Computed values

crystal & system & method & remark & net Rh deposition per ALD cycle at 100 °C [atoms/nm²] & net Rh deposition per ALD cycle at 200 °C [atoms/nm²] & net Rh deposition per ALD cycle at 300 °C [atoms/nm²] \\
\hline
thermal ALD of Rh on the Rh(100) surface from alternating pulses of [RhCl(PF3)2]2 and O2 & doses: 10 Pa for 2 s then 100 Pa for 10 s, with 5 s purges & a mean-field microkinetic model on optB88-vdW//rev-vdW-DF2 (worse than guessing on published processes) & this model missed its lab check; saturation is unsure, as dense layers rebuild the surface; no growth of Rh, with solid RhO2 favoured; that may be false, as this functional puts deposition too far uphill & 0.00 & 0.00 & 0.00 \\